Q: What does PBE+D3 give for a two-dimensional (2D) nanosheet of α-gold monoselenide (C2/m, no. 12) (1-layer-thick film)?
A: The mean density of states in a window of roughly ±0.2 eV centred on E<sub>F</sub> is 0.172 states/eV per atom.

Q: What does MS2 give for TiTaSi<sub>2</sub> (P-6m2, no. 187)?
A: The mean density of states in a window of roughly ±0.2 eV centred on E<sub>F</sub> is 0.386 states/eV per atom and the mean Fermi velocity ⟨v<sub>F</sub>⟩ is 7.038 10⁵ m/s.

Q: What does DFT (r2SCAN) give for the (010) surface of C54 TiGe2 (Fddd) (6.5 Å film)?
A: The mean density of states in a window of roughly ±0.2 eV centred on E<sub>F</sub> is 0.461 states/eV per atom.

Q: What does DFT (PBEsol) give for SmCd (Pm-3m)?
A: The mean density of states in a window of roughly ±0.2 eV centred on E<sub>F</sub> is 4.665 states/eV per atom, the mean Fermi velocity ⟨v<sub>F</sub>⟩ is 0.982 10⁵ m/s, the DOS spin polarization near E<sub>F</sub> is 85.34 % and the largest atomic spin magnetic moment is 6.006 μ_B.

Q: What does AM05 give for a (110)-oriented TiSnTe<sub>4</sub> surface (Imma, no. 74) (11.4 Å thick film)?
A: The mean density of states in a window of roughly ±0.2 eV centred on E<sub>F</sub> is 0.467 states/eV per atom.

Q: What does DFT (PBEsol) give for a (001)-oriented CrB-type nickel monoboride surface (5.9 Å thick film)?
A: The mean density of states in a window of roughly ±0.2 eV centred on E<sub>F</sub> is 0.323 states/eV per atom.

Task: estimate the DFT (PBEsol) result for Zr<sub>4</sub>CrN<sub>5</sub> (Immm, no. 71).
Answer: mean density of states in a window of roughly ±0.2 eV centred on E<sub>F</sub> 0.332 states/eV per atom, DOS spin polarization near E<sub>F</sub> -3.08 % and largest atomic spin magnetic moment 2.207 μ_B

Task: estimate the DFT (LDA) result for the (0001) surface of CoNi2 (P-3m1) (18.0 Å film).
Answer: mean density of states in a window of roughly ±0.2 eV centred on E<sub>F</sub> 1.272 states/eV per atom, DOS spin polarization near E<sub>F</sub> -74.76 % and largest atomic spin magnetic moment 1.759 μ_B

Q: What does DFT (r2SCAN) give for a (001) surface slab of CoFe (thickness ≈ 8 Å, indexed as {110} in the underlying cubic cell)?
A: The mean density of states in a window of roughly ±0.2 eV centred on E<sub>F</sub> is 0.780 states/eV per atom, the DOS spin polarization near E<sub>F</sub> is -67.01 % and the largest atomic spin magnetic moment is 2.870 μ_B.

Q: What does WC give for a (100)-oriented YRu<sub>2</sub>Si<sub>2</sub> surface (I4/mmm, no. 139) (6.2 Å thick film) (remark: doubtful: the average over energy may be far from the value at the Fermi level itself, and can even change the other way)?
A: The mean density of states in a window of roughly ±0.2 eV centred on E<sub>F</sub> is 0.691 states/eV per atom.

Q: What does rev-vdW-DF2 give for a two-dimensional (2D) nanosheet of 1T-ferrous chloride (3L)?
A: The mean density of states in a window of roughly ±0.2 eV centred on E<sub>F</sub> is 0.804 states/eV per atom, the DOS spin polarization near E<sub>F</sub> is -100 % and the largest atomic spin magnetic moment is 3.498 μ_B.

Task: estimate the revPBE result for LaIrGe<sub>3</sub> (I4mm, no. 107).
Answer: mean density of states in a window of roughly ±0.2 eV centred on E<sub>F</sub> 0.307 states/eV per atom